VW11O33 [P1, #1] by r2SCAN+U → volumetric mass density 6.98 g/cc, formation energy with respect to competing phases 44 meV atom⁻¹, electronic DOS g(EF) 0.05 per eV per atom
Ti16Cu11P16S8 [P-3m1, #164] by r²SCAN → theoretical band gap 0.00 eV
CsNb6Sb6 [R-3m, #166] by r2SCAN+rVV10 → volume 26.4 Å3/atom
Eu4Te3 [R-3m, #166] by r2SCAN+rVV10 → bulk modulus 30 GPa
MgHfN2 [I41/amd, #141] by r²SCAN → volume 11.2 Å3/atom
LiAl5Sb4Te2 [C2] by derived from HSE06, and from the study of doping limits (r2SCAN+rVV10, against HSE06's band edges) → doping-limit window width 0.63 eV
B9C3N8 [R-3m, #166], element: B, hole: whole by r2SCAN, with a whole hole → position of the first maximum in the first derivative of the full-core-hole B K-edge XAS spectrum 190.1 eV, position of the lowest-energy peak in the boron K-edge X-ray absorption spectrum calculated with a full 1s core hole 186.6 eV, absorption cross-section at the first B K-edge peak with a full core hole 0.449 Mb, photon energy of the most intense B 1s NEXAFS resonance with a full core hole 190.5 eV
NaSr3AlSb2Se2 [P2/m, #10] by r²SCAN → net magnetic moment μ 0.00 μ_B/atom
Tm3Bi13O24 [P1, #1], (01-1)-oriented surface by r²SCAN (remark: perhaps lowered by a distortion) → surface formation energy 0.44 J m⁻²
TbAgSe2 [Pnma, #62] by r²SCAN (remark: 4f moments left out) → net magnetic moment μ 0.00 μ_B/atom
Ni4Cu4GaAl7 [P4mm, #99] by r²SCAN → volumetric mass density 6.31 g/cc, formation energy with respect to competing phases 34 meV atom⁻¹, cohesive energy (E_coh) 4.32 eV/atom, electronic DOS g(EF) 0.22 per eV per atom
Zn12ScZrTi4O7N11 [Pc, #7], (010)-oriented surface by r²SCAN (remark: on (010), C next to Zr, H to O) → r²SCAN co-adsorption energy of adjacent CH4 fragments -0.16 eV
Li2La8Si6O24(O2) [P-3, #147] by r²SCAN → bulk modulus 90 GPa
YHfAg6 [P4mm, #99], (001)-oriented surface by the study of adsorption in HSE06+D4 (starting from r2SCAN's structures) → ΔE_O* (HSE06+D4) 2.36 eV
Rb2Ir3O8 [R-3m] by r²SCAN → volume 16.2 Å3/atom
LuZnGaO4 [P2/m, #10] by r²SCAN → volumetric mass density 7.28 g/cc, cohesive energy (E_coh) 5.38 eV/atom